Simulation summary

[transition-state theory on rev-vdW-DF2 on r2SCAN+rVV10 geometries] lone NO molecule on free-standing monolayer h-BN with a 10-atom double-hexagon pore, one H bonded to each of its 8 edge atoms, relaxed defect not equivalent on both faces, the upper face chosen by convention (remark: not checked against measurements; rough, by a factor of ten or more; no tunnelling): decadic logarithm of the sheet penetration rate (s⁻¹ per opening, from free gas at 1 bar, 25 °C) = 4.8, decadic logarithm of the sheet penetration rate (s⁻¹ per opening, from free gas at 1 bar, 400 °C) = 5.6
[transition-state theory on r2SCAN+rVV10] one F atom on free-standing monolayer 1H-WSe2 with two Se vacancies, one in each face and as close as they can be (remark: not checked against measurements; bonds of the sheet break open; only between two bound sites, not for getting free; leaving the opening costs more; rough, by a factor of ten or more; no tunnelling): log₁₀ of the rate in s⁻¹ of crossing the membrane's permeation barrier from the landing site (T = 25 °C) = -23.3, log10 of the prefactor for crossing the barrier through the sheet in s⁻¹, from where it lands, 25 °C = 12.9, log₁₀ of the rate in s⁻¹ of crossing the membrane's permeation barrier from the landing site (T = 400 °C) = -3.1, log10 of the prefactor for crossing the barrier through the sheet in s⁻¹, from where it lands, 400 °C = 12.9
[transition-state theory on HSE06-D3(BJ) on r2SCAN+rVV10 geometries] single Si atom on a pristine freestanding h-BN monolayer (remark: not checked against measurements; bonds of the sheet break open; the atom probably desorbs more easily than it passes; assumes that the spin changes freely; rough, by a factor of ten or more; no tunnelling): log₁₀ of the rate in s⁻¹ of crossing the membrane's permeation barrier from the landing site (T = 25 °C) = -85.7, log₁₀ of the rate in s⁻¹ of crossing the membrane's permeation barrier from the landing site (T = 400 °C) = -31.7
[transition-state theory on r2SCAN+rVV10] one Cl atom on free-standing graphene with a single C vacancy whose 3 rim atoms are replaced by N (remark: not checked against measurements; bonds of the sheet break open; the atom probably desorbs more easily than it passes; rough, by a factor of ten or more; no tunnelling): log₁₀ of the rate in s⁻¹ of crossing the membrane's permeation barrier from the landing site (T = 25 °C) = -83.8, log10 of the prefactor for crossing the barrier through the sheet in s⁻¹, from where it lands, 25 °C = 11.7, log₁₀ of the rate in s⁻¹ of crossing the membrane's permeation barrier from the landing site (T = 400 °C) = -30.5, log10 of the prefactor for crossing the barrier through the sheet in s⁻¹, from where it lands, 400 °C = 11.8
[transition-state theory on rev-vdW-DF2 on r2SCAN+rVV10 geometries] one O atom on free-standing monolayer 1H-MoS2 with two S vacancies, one in each face and as close as they can be (remark: not checked against measurements; bonds of the sheet break open; only between two bound sites, not for getting free; assumes that the spin changes freely; leaving the opening costs more; rough, by a factor of ten or more; no tunnelling): log₁₀ of the rate in s⁻¹ of crossing the membrane's permeation barrier from the landing site (T = 25 °C) = -10.0, log₁₀ of the rate in s⁻¹ of crossing the membrane's permeation barrier from the landing site (T = 400 °C) = 2.9
[transition-state theory on RPBE-D3(0) on r2SCAN+rVV10 geometries] one Si atom on free-standing graphene with a single C vacancy whose 3 rim atoms are replaced by N (remark: not checked against measurements; only between two bound sites, not for getting free; leaving the opening costs more; rough, by a factor of ten or more; no tunnelling): log₁₀ of the rate in s⁻¹ of crossing the membrane's permeation barrier from the landing site (T = 25 °C) = -51.5, log₁₀ of the rate in s⁻¹ of crossing the membrane's permeation barrier from the landing site (T = 400 °C) = -15.8